Simulation summary

Measurements on unstrained AlMnPd2 (phase not stated) find an ordered moment of 4.4 μB (for Mn, disordered, neutron diffraction).
Q: What does GGA-PBEsol give for AlMnPd2 in I4/mmm (on the lattice of MnPd2Ga)?
A: The density of states within about 0.2 eV of the Fermi level is 0.306 states/eV per atom, the mean Fermi velocity is 5.631 10⁵ m/s, the spin polarisation near the Fermi level is -6.51 %, the largest spin moment on one atom is 3.634 μB, the magnetocrystalline anisotropy (positive for an easy axis) is -0.054 meV/atom and the magnetocrystalline anisotropy per volume (positive for an easy axis) is -0.615 MJ/m³.

Task: estimate the optPBE-vdW result for CCa6Mg2N in P4/mmm (at 2 GPa).
Answer: density of states within about 0.2 eV of the Fermi level 0.929 states/eV per atom

Q: What does HSE give for Ga2N6Na3Sc3 in P-6 (+1.6% biaxial strain in the (0001) plane)?
A: The computed smallest direct gap is 1.062 eV.

Q: What does r²SCAN give for CuLa2Ni4Si3 in P-4m2?
A: The reflectance at 589 nm is 53.65 %, the refractive index at 589 nm is 2.540, the extinction coefficient at 589 nm is 3.064, the refractive index at 193 nm is 1.616 and the extinction coefficient at 193 nm is 1.933.

Q: What does PET-MAD-S 1.6 (machine-learned potential) give for AgCl6LaRb2 in Fm-3m (+1.5% biaxial strain in the (110) plane)?
A: The volume is 32.8 Å³ per atom.

Task: estimate the TM result for GaNiPt4 in Cmmm (spins ferromagnetic) (remark: doubtful: it includes the strain energy of another functional's geometry).
Answer: energy of formation -0.35 eV per atom

Task: estimate the r²SCAN result for Ge2Ir2Nb in I4/mmm.
Answer: density 12.82 g/cm³, mean distance to the nearest neighbour 2.514 Å, lattice constant a 3.975 Å, lattice constant c 10.21 Å and mean distance from the Ir site to its 4 nearest neighbours 2.420 Å

Q: What does r2SCAN+D3(BJ) give for GeS2Se2Sn in Cm (+1% biaxial strain in the (100) plane)?
A: The computed smallest direct gap is 0.888 eV.

Q: What does PET-MAD-S 1.6 (machine-learned potential) give for GaAl5N5Sb in P3m1 (remark: doubtful: it includes the strain energy of another functional's geometry)?
A: The energy of formation is -1.24 eV per atom.

Q: What does HSE give for Tl2RuCl2Br4 in C2/m?
A: The net moment is 0.22 μB per atom.

Task: estimate the HSE result for Mg2O6PbZr in R3 (+2% biaxial strain in the (0001) plane).
Answer: computed smallest direct gap 3.938 eV, hole mass (harmonic mean over directions) 2.052 m_e, energy relative to the unstrained cell 9.042 meV/atom and mean in-plane stress, positive in tension 6.366 GPa

Q: What does AM05 give for LaNO2Ti in Pmma?
A: The computed band gap is 0.76 eV.

Task: estimate the LAK result for BaKP in F-43m.
Answer: energy of formation -0.86 eV per atom

Q: What does r2SCAN+D3(BJ) give for C10H6Br2AuI4N2 in P-1?
A: The volume is 18.2 Å³ per atom.

Q: What does rMGGAC give for CoIr4Pt3Sr8 in R3m?
A: The net moment is 0.14 μB per atom.

Q: What does PET-OMat-S (machine-learned potential) give for N5Nb2Ta2Ti in P-6m2?
A: The energy of formation is -1.26 eV per atom.